DFT results

formula  system  functional  length of the new Ge-O bond in the product [Å]  length of the new Ge-H bond in the product [Å]
Ge(100)-(2×1):H with one H per dimer atom  etch step (*Ge)2(*GeH)GeH + H2O(g) → (*Ge)2GeH(OH) + *GeH2 (H2O breaking the Ge-Ge dimer bond), periodic slab with a lateral area of 1.28 nm²  r²SCAN+rVV10  1.81  1.53